{"formula": "WVS4 (tungsten vanadium sulfide)", "sg": "#8", "case": "using the WMoS4 cell parameters", "xc": "rev-vdW-DF2", "DOS within ~0.2 eV of EF [states/eV per atom]": 0.514}
{"formula": "Sr2FeTaO6 (strontium iron tantalum oxide)", "sg": "#123", "case": "(001) in-plane biaxial strain of +3%, no out-of-plane cell relaxation", "xc": "v2-sregTM", "DOS within ~0.2 eV of EF [states/eV per atom]": 0.195, "near-EF spin polarization [%]": -55.66, "maximum spin magnetic moment on a single atom [Bohr magnetons]": 3.835}
{"formula": "Ba2CaNAs", "sg": "P4/mmm", "xc": "B1WC", "volume per atom [Å³ per atom]": 27.6}
{"formula": "Li4Sc3InTe8 (lithium scandium indium telluride)", "sg": "#12", "xc": "MS1", "remark": "doubtful: it includes the strain energy of another functional's geometry", "E_form [eV/atom]": -1.06}